compound  symmetry  method  remark  mixing energy relative to LaInTe₂ and AlInTe₂ in the R3m structure [meV per atom]
La2AlIn3Te6  Cm  HSE  doubtful: it includes the strain energy of another functional's geometry  58.66